Simulation summary

## Ba2CdSbO6 [Fm-3m]
DFT-r2SCAN results
ΔH_f: -2.10 eV atom⁻¹

## SrNiO3 [#186]
TPSS results
ΔH_f: -1.73 eV atom⁻¹

## RuB [P63/mmc]
DFT (LDA) results
density of states within about 0.2 eV of the Fermi energy: 0.244 states/eV per atom
average Fermi velocity: 6.926 10⁵ m/s
energy relative to the P-6m2 phase: 81.08 meV atom⁻¹

## Mn6ZnGaSn4 [P6/mmm]
optB86b-vdW results
density of states within about 0.4 eV of the Fermi energy: 0.957 states/eV per atom
spin polarisation in the vicinity of the Fermi level: -6.54 %
largest local magnetic moment (spin contribution): 2.337 μB

## RbKCdS2 [#119]
DFT-PBEsol results
remark: doubtful
mean electronic dielectric constant ε_∞: 5.028
static refractive index n(0) averaged over directions: 2.242

## BeCdHgTe3 [#8]
DFT-r2SCAN results
hole eff. mass (directional harmonic avg.): 0.212 m₀

## K5InO4 [#10]
DFT-PBEsol results
Hill shear modulus: 4.04 GPa
Hill-averaged Young's modulus: 10.25 GPa
polycrystalline Poisson's ratio ν (Hill average): 0.270
longitudinal wave velocity of the polycrystalline aggregate: 2.174 km s⁻¹
isotropic aggregate V_S: 1.221 km s⁻¹
elastic Debye temperature θ_D: 142.3 K

## Au6In [P4/mmm]
DFT-r2SCAN results
density of states within about 0.2 eV of the Fermi energy: 0.311 states/eV per atom

## ZrPSe [#71]
optPBE-vdW results
ΔH_f: -1.18 eV atom⁻¹

## FrKI2 [#166], (0001) in-plane biaxial strain of +1.5%
BEEF-vdW results
strain-induced change in total energy: 0.894 meV atom⁻¹
mean biaxial stress (tension positive): 0.176 GPa

## La2Ru2GeSi [P4mm], at 6 GPa
DFT-r2SCAN results
density of states within about 0.2 eV of the Fermi energy: 0.728 states/eV per atom

## W2GaSi3 [#99]
DFT-PBEsol results
ρ(300 K): 20.8 μΩ-cm

## ordered NiMo0.5W0.5Ge2Si2 [#21]
DFT-r2SCAN results
calculated band gap: 0.00 eV

## CoPtF6 [#148], (10-10) in-plane biaxial strain of +0.8%
DFT-r2SCAN results
minimum optical phonon frequency ω_min at the Γ point (imaginary modes negative): 143.3 cm⁻¹

## Mn2OsSi [Pmmm]
DFT-PBEsol results
remark: doubtful
lattice parameter a: 2.891 angstrom
b lattice parameter: 4.022 angstrom
lattice parameter c: 4.107 angstrom
volumetric mass density: 11.41 g/cm^3
mean NN distance: 2.477 angstrom
minimum first-shell coordination distance d_min of Os: 2.477 angstrom

## K2CdSiSe4 [#121]
DFT-PBEsol results
electron effective mass: 0.22 m₀

## Ge2LaNbO6 [#146]
DFT-r2SCAN results
remark: doubtful
hole eff. mass (directional harmonic avg.): 2.089 m₀

## InGaAlVAs4 [#6], [100] axis strained uniaxially by +0.8%
r2SCAN0 results
largest local magnetic moment (spin contribution): 2.010 μB
strain-induced change in total energy: 0.449 meV atom⁻¹
longitudinal stress in uniaxial tension (+) or compression (−): 0.740 GPa

## ordered Zr0.75Ti0.25O2 [#215], (001) in-plane biaxial strain of +1.6%
DFT (LDA) results
calculated band gap: 3.23 eV

## CuAu-ordered CuGaS2 [#115], at the lattice parameters of CuAlS2
DFT-HSE06 results
calculated minimum direct band gap: 1.846 eV
measured: unstrained CuGaS2 (chalcopyrite, I-42d): band gap = 2.43 eV (direct)

## TiNiCuAl [#216], (001) in-plane biaxial strain of +0.5%
EAM (force field) results
remark: without LO-TO splitting
top zone-centre optical mode: 255 cm⁻¹

## FeNbO4 [#65]
DFT-PBEsol results
remark: not the ground state
compression modulus: 190 GPa

## CeCoIrGe2 [#119]
DFT (LDA) results
magnetic moment: 0.07 μ_B/atom

## ordered SrBr0.5Cl1.5 [#115]
PET-OMAD-S (machine-learned potential) results
V/N: 28.7 Å^3/atom

## InTeS [#63], at 3 GPa
WC results
remark: doubtful: the result may owe much to the strain of another method's geometry
density of states within about 0.2 eV of the Fermi energy: 0.204 states/eV per atom

## K2SeSO8 [P1]
DFT (LDA) results
electron effective mass: 2.38 m₀

## Sc2GeO5 [Cmc21]
DFT-r2SCAN results
remark: doubtful
hole eff. mass (directional harmonic avg.): 1.772 m₀

## B6P [#166], at 10 GPa
DFT-PBEsol results
electron effective mass: 0.37 m₀

## CaHgAsCl [#166]
B3LYP results
calculated band gap: 0.83 eV

## Na2LiGaF6 [Fm-3m]
DD-r2SCANH results
calculated band gap: 12.58 eV

## MgZn2S2Se [#119]
PET-OMAD-S+D3(BJ) (machine-learned potential) results
ΔH_f: -0.98 eV atom⁻¹

## Mn5Fe [#189], under +3.38% shear between [11-20] and [1-100]
optB88-vdW results
density of states within about 0.2 eV of the Fermi energy: 1.299 states/eV per atom